Simulation summary

Formula	System	Method	Remark	Ga 1s binding energy shift in the initial-state approximation, relative to the Ga mean in the pristine film [eV]	Ga 1s binding energy shift without final-state effects, relative to the same atom in the absence of the defect [eV]
amorphous ternary oxide containing indium and gallium in a mole ratio of 1 to 2	Ga atom (bonded to 5 O; 3.71 Å from the defect) at an O vacancy (charge 0; the missing O was bonded to 1 In and 2 Ga; nearest metals In at 1.7 Å, Ga at 1.8 Å, Ga at 2.8 Å, Ga at 3.1 Å and In at 3.3 Å)	DFT-r2SCAN	not checked against measurements; a learned potential made the glass; includes a lasting rearrangement of the glass; with the core hole its sign may differ	0.49	0.11
In-Ga-Zn oxide (amorphous, 5:1:6 metal atomic ratio)	Ga atom (bonded to 4 O; 2.42 Å from the defect) at an O vacancy with one H 2.7 Å away (charge -1; as H on metal; the missing O was bonded to 2 In and 2 Zn; the metals nearest to the vacant site are In at 1.7 Å, Zn at 1.9 Å, In at 2.0 Å, Zn at 2.7 Å and Ga at 3.6 Å)	DFT-r2SCAN	not checked against measurements; a learned potential made the glass; it may ionize in a larger cell; metals trap two of the electrons, and in HSE06 such forms are almost never as stable as charge +1; without the cell's charged background, about 0.2 eV higher per unit of positive charge; with the core hole its sign may differ	0.35	-0.05
In-Ga-Zn oxide (amorphous, 1:3:6 metal atomic ratio)	Ga atom (neighbours O at 1.86, 1.88, 1.93 and 2.17 Å; H at 1.63 Å; nearest metal Zn at 2.89 Å; 1.63 Å from the defect) at an O vacancy holding one H (charge -1; as H on metal; the missing O was bonded to 1 In, 1 Ga and 2 Zn; nearest metals Zn at 1.6 Å, Zn at 1.8 Å, Ga at 2.2 Å, In at 2.3 Å and Zn at 2.6 Å)	DFT-r2SCAN	not checked against measurements; a learned potential made the glass; it may ionize in a larger cell; metals trap two of the electrons, and in HSE06 such forms are almost never as stable as charge +1; without the cell's charged background, about 0.2 eV higher per unit of positive charge; with the core hole its sign may differ	-0.06	0.01
In-Ga-Zn oxide (amorphous, 1:4:1 metal atomic ratio)	Ga atom (bonded to 4 O; 2.47 Å from the defect) at interstitial H (charge -1; as a hydroxyl; nearest metals Ga at 2.5 Å, Ga at 2.7 Å, In at 2.7 Å, In at 2.7 Å and Zn at 2.8 Å)	DFT-r2SCAN	not checked against measurements; a learned potential made the glass; metals trap two of the electrons, and in HSE06 such forms are almost never as stable as charge +1; includes a lasting rearrangement of the glass; without the cell's charged background, about 0.2 eV higher per unit of positive charge; with the core hole its sign may differ	-0.16	-0.05
amorphous ternary oxide containing gallium and zinc in a mole ratio of 2 to 1	Ga atom (bonded to 5 O; 3.30 Å from the defect) at an O vacancy holding one H (charge +1; as H on metal; the missing O was bonded to 2 Ga and 1 Zn; nearest metals Ga at 1.7 Å, Zn at 2.0 Å, Ga at 2.5 Å, Zn at 2.9 Å and Ga at 3.1 Å)	DFT-r2SCAN	not checked against measurements; a learned potential made the glass; includes a lasting rearrangement of the glass; without the cell's charged background, about 0.2 eV higher per unit of positive charge; with the core hole its sign may differ	-0.06	-0.16
In-Ga-Zn oxide (amorphous, 10:1:1 metal atomic ratio)	Ga atom (bonded to 4 O; 3.66 Å from the defect) at interstitial H (charge -1; as a hydroxyl; nearest metals In at 2.5 Å, In at 2.6 Å, In at 2.7 Å, In at 2.7 Å and In at 3.0 Å)	DFT-r2SCAN	not checked against measurements; a learned potential made the glass; it may ionize in a larger cell; metals trap two of the electrons, and in HSE06 such forms are almost never as stable as charge +1; includes a lasting rearrangement of the glass; without the cell's charged background, about 0.2 eV higher per unit of positive charge; with the core hole its sign may differ	0.24	-0.15
amorphous Ga-Zn oxide (Ga:Zn = 1:5)	Ga atom (bonded to 4 O; to 5 O without the defect; 2.42 Å from the defect) at an O vacancy (charge 0; the missing O was bonded to 1 Ga and 2 Zn; nearest metals Zn at 1.6 Å, Zn at 1.6 Å, Ga at 2.4 Å, Zn at 2.7 Å and Zn at 2.8 Å)	DFT-r2SCAN	not checked against measurements; a learned potential made the glass; with the core hole its sign may differ	0.48	0.40
am-Ga2O3	Ga atom (bonded to 5 O; 3.48 Å from the defect) at interstitial H (charge -1; as a hydroxyl; nearest metals Ga at 2.3 Å, Ga at 2.5 Å, Ga at 2.7 Å, Ga at 2.8 Å and Ga at 3.0 Å)	DFT-r2SCAN	not checked against measurements; a learned potential made the glass; metals trap two of the electrons; includes a lasting rearrangement of the glass; without the cell's charged background, about 0.2 eV higher per unit of positive charge; with the core hole its sign may differ	-0.32	0.16
In-Ga-Zn oxide (amorphous, 2:1:2 metal atomic ratio)	Ga atom (bonded to 4 O; 3.65 Å from the defect) at interstitial H (charge +1; as a hydroxyl; nearest metals In at 2.6 Å, Zn at 2.7 Å, In at 2.7 Å, Ga at 2.7 Å and In at 3.0 Å)	DFT-r2SCAN	not checked against measurements; a learned potential made the glass; without the cell's charged background, about 0.2 eV higher per unit of positive charge; with the core hole its sign may differ	0.15	0.02
amorphous ternary oxide containing gallium and zinc in a mole ratio of 1 to 2	Ga atom (bonded to 4 O; 3.02 Å from the defect) at interstitial H (charge -1; as a hydroxyl; nearest metals Zn at 2.3 Å, Zn at 2.4 Å, Zn at 2.6 Å, Zn at 2.7 Å and Ga at 3.0 Å)	DFT-r2SCAN	not checked against measurements; a learned potential made the glass; metals trap two of the electrons, and in HSE06 such forms are almost never as stable as charge +1; includes a lasting rearrangement of the glass; without the cell's charged background, about 0.2 eV higher per unit of positive charge; with the core hole its sign may differ	-0.11	0.21
amorphous ternary oxide containing indium and gallium in a mole ratio of 1 to 5	Ga atom (bonded to 4 O; 3.75 Å from the defect) at interstitial H (charge -1; as a hydroxyl; nearest metals Ga at 2.4 Å, Ga at 2.5 Å, In at 2.6 Å, Ga at 3.0 Å and Ga at 3.1 Å)	DFT-r2SCAN	not checked against measurements; a learned potential made the glass; metals trap two of the electrons, and in HSE06 such forms are almost never as stable as charge +1; without the cell's charged background, about 0.2 eV higher per unit of positive charge; with the core hole its sign may differ	-0.15	0.05
In-Ga-Zn oxide (amorphous, 2:1:3 metal atomic ratio)	Ga atom (bonded to 4 O; 3.53 Å from the defect) at interstitial H (charge +1; as a hydroxyl; nearest metals In at 2.7 Å, In at 2.8 Å, Zn at 2.8 Å, Zn at 2.8 Å and Ga at 3.1 Å)	DFT-r2SCAN	not checked against measurements; a learned potential made the glass; includes a lasting rearrangement of the glass; without the cell's charged background, about 0.2 eV higher per unit of positive charge; with the core hole its sign may differ	-0.43	-0.11
In-Ga-Zn oxide (amorphous, 2:3:1 metal atomic ratio)	Ga atom (bonded to 4 O; 3.40 Å from the defect) at an O vacancy (charge +2; the missing O was bonded to 2 In and 1 Ga; nearest metals In at 2.1 Å, In at 2.4 Å, Ga at 2.8 Å, Ga at 3.1 Å and Zn at 3.3 Å)	DFT-r2SCAN	not checked against measurements; a learned potential made the glass; includes a lasting rearrangement of the glass; without the cell's charged background, about 0.2 eV higher per unit of positive charge; with the core hole its sign may differ	0.02	-0.16
amorphous ternary oxide containing gallium and zinc in a mole ratio of 5 to 1	Ga atom (bonded to 5 O; 3.54 Å from the defect) at an O vacancy (charge 0; the missing O was bonded to 3 Ga and 1 Zn; nearest metals Ga at 1.4 Å, Ga at 1.8 Å, Zn at 2.6 Å, Ga at 2.8 Å and Ga at 3.5 Å)	DFT-r2SCAN	not checked against measurements; a learned potential made the glass; includes a lasting rearrangement of the glass; with the core hole its sign may differ	0.11	0.08
amorphous ternary oxide containing indium and gallium in a mole ratio of 1 to 1	Ga atom (bonded to 4 O; 3.33 Å from the defect) at an O vacancy holding one H (charge -1; as H on metal; the missing O was bonded to 3 In and 1 Ga; nearest metals In at 1.6 Å, Ga at 1.7 Å, In at 2.4 Å, In at 2.4 Å and Ga at 3.6 Å)	DFT-r2SCAN	not checked against measurements; a learned potential made the glass; metals trap two of the electrons, and in HSE06 such forms are almost never as stable as charge +1; without the cell's charged background, about 0.2 eV higher per unit of positive charge; with the core hole its sign may differ	-0.13	-0.12
amorphous Ga-Zn oxide (Ga:Zn = 1:1)	Ga atom (with a share of the trapped electrons; neighbours O at 1.86, 1.90 and 1.98 Å; nearest metal Zn at 2.44 Å; 3.14 Å from the defect) at an O vacancy holding one H (charge -1; as H on metal; the missing O was bonded to 2 Ga and 1 Zn; nearest metals Zn at 1.7 Å, Ga at 1.9 Å, Zn at 2.5 Å, Zn at 3.0 Å and Ga at 3.1 Å)	DFT-r2SCAN	not checked against measurements; a learned potential made the glass; metals trap two of the electrons; includes a lasting rearrangement of the glass; without the cell's charged background, about 0.2 eV higher per unit of positive charge; with the core hole its sign may differ	-0.26	-0.08